| formula | symmetry | case | theory | remark | core-level K 2p binding-energy shift (relative to interstitial K at charge +1) [eV] | initial-state part of the K 2p shift (relative to interstitial K at charge +1) [eV] | final-state (screening) part of the K 2p shift (relative to interstitial K at charge +1) [eV] |
|---|---|---|---|---|---|---|---|
| alpha-quartz SiO2 | P3221 | Sn on Si's site next to interstitial K, charge +1, atom: K with 8 O at 2.43 to 2.97 Å and 4 Si at 2.96 to 3.10 Å, part of the defect | r2SCAN ΔSCF | such values missed their lab check, which had only other elements | -0.15 | -0.11 | -0.04 |